Calculated properties

According to r²SCAN+rVV10, bis(ethylcyclopentadienyl)ruthenium adsorbed on a full inhibitor layer of aniline (bound by aniline → C6H6N* + H*; 1.7 per nm²) on bare amorphous HfO2 substrate (1.19 nm² cell) (remark: crowded by its periodic images; one patch of a glass that a learned potential made) has a shortest distance from the molecule's C to the surface's Hf of 3.29 Å, a height of the precursor's Ru above the undisturbed layer's top heavy atom of -0.1 Å and a net Bader charge of the adsorbed molecule of 0.02 e. At the transition-state theory on optB88-vdW//r²SCAN+rVV10 level, the reaction LaCp3 → C15H14La* + H* (by C-H scission, on the surface's metal atoms; LaCp3 = tris(cyclopentadienyl)lanthanum) at a full inhibitor layer of butanethiol (bound by BuSH → C4H9S* + ½ H2; 5.6 per nm²), less one molecule per cell, on clean (100) surface of TiN (1.78 nm² cell, gas at 10 Pa) (remark: not checked against measurements; from a constrained structure, not a true saddle; the inhibitors move aside, over an unknown barrier; the reference layer relaxed to a lower form; with estimated vibrations) shows a log10 of the rate constant of the reaction from the adsorbed state in s⁻¹ (250 °C) of -20.6. At the r²SCAN+rVV10 level, the reaction SiH3(NSi2H6) → SiH3* + NSi2H6* at a full inhibitor layer of butanethiol (bound by BuSH → C4H9S* + ½ H2; 6.1 per nm²), less one molecule per cell, on clean (110) facet of W (1.48 nm² cell) (remark: not checked against measurements; other bonds change too; the inhibitors move aside, over an unknown barrier; the reference layer relaxed to a lower form) shows a reaction energy (from the separated reactants to the adsorbed products) of -2.47 eV. At the transition-state theory on rev-vdW-DF2//r²SCAN+rVV10 level, the reaction HfCl4 → HfCl3* + Cl* at a full inhibitor layer of butylamine (bound by BuNH2 → C4H10N* + ½ H2; 6.1 per nm²) on clean (111) facet of Cu (1.48 nm² cell, gas at 10 Pa) (remark: not checked against measurements; a product has no bond to the surface, and might desorb; an inhibitor lifts off the surface, over an unknown barrier; from a constrained structure, not a true saddle; includes a rearrangement of the surface; the inhibitors move aside, over an unknown barrier; the top may be a constrained point on the way into the layer; with estimated vibrations) shows a log10 of the net rate per site in s⁻¹, ignoring competing reactions (150 °C) of -10.3, a log10 of the net rate per site in s⁻¹, ignoring competing reactions (250 °C) of -8.5 and a log10 of the net rate per site in s⁻¹, ignoring competing reactions (350 °C) of -7.2. According to r²SCAN+rVV10, (ethylcyclopentadienyl)(pyrrolyl)ruthenium adsorbed on a full inhibitor layer of (dimethylamino)trimethylsilane (bound by SiMe3(NMe2) + H* → SiC3H9* + C2H7N; 2.8 per nm²), less one molecule per cell, on amorphous SiO2 with 4.1 OH/nm² (1.45 nm² cell) (remark: not checked against measurements; one patch of a glass that a learned potential made; the slab has a lower form) has a molecular adsorption energy (negative if bound) of -0.74 eV. According to transition-state theory on optB88-vdW//r²SCAN+rVV10, the reaction Ru(EtCp)2 → C14H17Ru* + H* (by C-H scission; Ru(EtCp)2 = bis(ethylcyclopentadienyl)ruthenium) at a full inhibitor layer of CF3C2H4SH (bound by CF3C2H4SH → C3H4SF3* + ½ H2; 5.7 per nm²) on clean (0001) facet of Ru (1.57 nm² cell, gas at 10 Pa) (remark: not checked against measurements; from a constrained structure, not a true saddle; the final products' energy is unknown; with estimated vibrations) has a log10 of the net rate per site in s⁻¹, ignoring competing reactions (150 °C) of -75.4, a log10 of the net rate per site in s⁻¹, ignoring competing reactions (250 °C) of -61.3 and a log10 of the net rate per site in s⁻¹, ignoring competing reactions (350 °C) of -51.7.